Calculated properties

Mg4SnSSe4 (space group R3m, no. 160) / PET-MAD-S 1.6 (machine-learned potential) / volume: 21.4 Å³/atom
intermetallic ZrTiZn4 (space group F-43m, no. 216) / MACE-MPA-0 (machine-learned potential) / volume: 16.0 Å³/atom
intermetallic NbVMn2 (space group Fm-3m, no. 225) / vdW-DF-C09 / volume: 12.8 Å³/atom
magnesium silver tin selenide (MgAg2SnSe4) (space group I-42m, no. 121), +0.5% equibiaxial strain in (100) / AM05 / volume: 27.1 Å³/atom
lithium indium niobium oxide (LiIn2NbO6) (space group R3, no. 146) / DFT-PBEsol / volume: 12.1 Å³/atom
intermetallic Nb2Ni3Co (space group R-3m, no. 166), at 5 GPa / DFT-PBEsol / volume: 12.2 Å³/atom
SnGe (space group P-3m1), at 4 GPa / optB88-vdW / volume: 28.4 Å³/atom
half-Heusler ScPtSb (space group F-43m) / BEEF-vdW / volume: 22.0 Å³/atom